DFT results

the clean (110) surface of GaAs following HF adsorption to a coverage of 4.4 molecules/nm² (in-plane supercell area: 1.35 nm2) was studied in r2SCAN+rVV10 (remark: from a provisional projection), where its pre-modification mean ICOHP of the back bonds to Ga that survive, at surface As that becomes bonded to 1 added H equals -5.25 eV and its ICOHP_avg,after of retained As–Ga back bonds for surface As coordinated by 1 added H equals -5.06 eV.